First-principles data

At the DFT-r2SCAN level, Rb3AuPb4 [Pmmn] shows a density of 6.41 g/cc, an energy above the lowest-energy combination of other phases of -35 meV atom⁻¹ and a cohesion energy of 2.48 eV/atom.

According to r²SCAN+rVV10, Al3Cu8 [C2/m, monoclinic] has a density of 7.41 g/cc, an energy above the lowest-energy combination of other phases of 11 meV atom⁻¹, a cohesion energy of 4.22 eV/atom and a density of states at the Fermi level of 0.28 per eV per atom.

At the DFT-HSE06 level, AgZn3GaSe5 [P1] shows a calculated band gap E_g of 1.96 eV.

According to DFT-HSE06, SrO [Pm-3m, cubic] has a calculated smallest direct gap of 4.39 eV. Experiment gives SrO (NaCl structure, Fm-3m) a smallest direct gap of 5.79 eV (2 K, at X).